Q: What does mBJ give for In2GaAlO6 [Cm] (-3.6% biaxial strain in the (100) plane, other dimensions held)?
A: The orientationally averaged effective hole mass (harmonic average) is 1.829 m₀.

Q: What does PBEsol give for GeSiO₄ [I4₁md, no. 109] (+1% [110] uniaxial strain)?
A: The orientationally averaged effective hole mass (harmonic average) is 1.257 m₀, the elastic strain energy is 0.527 meV per atom and the uniaxial stress σ (positive in tension) is 2.267 GPa.